Simulation summary

Zr6MoRh in I4/mmm, (100) surface, 4.6 Å film | PET-OMAD-S (machine-learned potential) | specific surface energy: 1.44 J/m2
Ir$_{4}$Mg$_{2}$Si$_{4}$Sr in No. 121, neutral Ir vacancy, supercell size: 33 atoms | rev-vdW-DF2 | density of states within about 0.4 eV of the Fermi energy: 0.334 states/eV per atom
GeSi$_{5}$Sn$_{6}$ in No. 156, neutral Sn vacancy (site 5 of 6), supercell size: 36 atoms | HSE06 | computed E$_{LUMO}$ − E$_{HOMO}$: 0.000 eV
AlAu$_{2}$Ti$_{5}$ (100) in No. 139, 6.0 Å thick layer | HSE06 | density of states within about 0.2 eV of the Fermi energy: 0.561 states/eV per atom
Al$_{2}$Rh in No. 189, Pd incorporated on the Rh sublattice (site 1 of 2), doped with 16.7% palladium | r²SCAN | lattice constant a: 7.117 Å | c: 2.947 Å | mean dopant-site bond length (CN = 11): 2.653 Å | volume change per atom: 0.761 %
Cd5Zn2Se3Te4 in R3m | r²SCAN | lattice constant a: 4.415 Å | c: 75.88 Å
Ag$_{2}$FeGeSe$_{4}$ in No. 6 | PBEsol+DMFT | largest paramagnetic-state d-shell local moment at long times: 3.817 μ_B | maximum equal-time d-shell moment: 3.859 μ_B
Ag$_{2}$RuSc$_{3}$ (110) in No. 123, 6.9 Å thick layer | PBEsol | vacuum work function: 3.77 eV
Cu6Zn5Al in Cmmm | PBEsol | density of states within about 0.4 eV of the Fermi energy: 0.231 states/eV per atom | polycrystalline shear modulus in the Voigt-Reuss-Hill approximation: 47.42 GPa | aggregate Young's modulus Y (VRH): 127.5 GPa | Poisson's ratio from the Hill-averaged bulk and shear moduli: 0.345 | polycrystalline longitudinal elastic wave velocity v$_{l}$: 4.936 km s⁻¹ | polycrystalline transverse sound velocity: 2.402 km s⁻¹
AuSrZn$_{3}$ in No. 107, neutral Sr vacancy, supercell size: 25 atoms | r²SCAN | density of states within about 0.4 eV of the Fermi energy: 0.445 states/eV per atom
F$_{6}$FeY in No. 12, 2D slab, 2-layer-thick film | rVV10 | magnetic moment per atom: 0.62 μB/atom
AsCdPSr$_{2}$ (110) in No. 36, 12.6 Å thick layer | HSE06 | computed band gap: 1.13 eV
Sc12TiAl3 in P4/mmm | r2SCAN+SOC | density of states within about 0.4 eV of the Fermi energy: 1.273 states/eV per atom
AlBInSb$_{3}$ (010) in No. 44, 4.2 Å thick layer | HSE06 | computed band gap: 1.11 eV
Fe$_{4}$Hf$_{3}$Zr (110) in No. 123, 6.6 Å thick layer | MACE-MPA-0 (machine-learned potential) | specific surface energy: 1.93 J/m2
AsBiIr$_{2}$S$_{2}$ in No. 4 | HSE06 | calculated density: 11.39 g/cm³ | nearest-neighbor distance averaged over all atoms: 2.404 Å | lattice constant a: 5.969 Å | lattice constant b: 5.970 Å | c: 5.999 Å | conventional unit cell angle β: 91.85 degrees